| Formula | Symmetry | Case | Functional | ν<sub>H</sub> | Polycrystalline P-wave velocity [km/s] | Polycrystalline transverse sound velocity [km/s] | Debye temperature from elastic constants [K] | experiment |
|---|---|---|---|---|---|---|---|---|
| antifluorite dilithium selenide | - | - | PBEsol | 0.196 | 4.933 | 3.033 | 383.6 | - |
| ZnO | F-43m | at 1.5 GPa | PBEsol | 0.387 | 5.930 | 2.547 | 377.8 | ZnO (P63mc) at ambient pressure: Debye temperature 416 K; ZnO (zincite, P63mc) at ambient pressure: Poisson's ratio 0.357 (polycrystal, 298 K, 99% dense, ultrasonic interferometry), longitudinal speed of sound 6.4 km/s, transverse speed of sound 2.95 km/s |
| rock-salt LaAs | Fm-3m | - | PBEsol | 0.254 | 4.519 | 2.594 | 280.8 | - |
| cubic caesium hexafluorogermanate | Fm-3m, #225 | - | PBEsol | 0.333 | 2.524 | 1.264 | 156.1 | - |